Compound & System & Theory & Remark & Result \\
\hline
O vacancy with added H and F near the a-SiO₂/a-InGaZnO₄ interface & d_int = 5.6 Å (in a-SiO₂, from interface #1) & r2SCAN meta-GGA & one site in one model; this method missed its lab check & O-H bond length (charge state +2) 1.000 Å; harmonic O-H stretch wavenumber (charge state +2) 3096 cm-1; anharmonic O-H stretch wavenumber (charge state +2) 2743 cm-1; harmonic O-D stretch wavenumber (charge state +2) 2254 cm-1; anharmonic O-D stretch wavenumber (charge state +2) 2070 cm-1 \\
O vacancy plus added NH near the interface between amorphous Al₂O₃ and the amorphous InGaZnO₄ beneath it & d_int = 0.2 Å (in a-InGaZnO₄, from interface #1) & r2SCAN meta-GGA & one site in one model; the passivant doesn't stay bonded at the defect; this method missed its lab check & O-H bond length (charge state +3) 0.968 Å; harmonic O-H stretch wavenumber (charge state +3) 3685 cm-1; anharmonic O-H stretch wavenumber (charge state +3) 3495 cm-1; harmonic O-D stretch wavenumber (charge state +3) 2683 cm-1; anharmonic O-D stretch wavenumber (charge state +3) 2581 cm-1 \\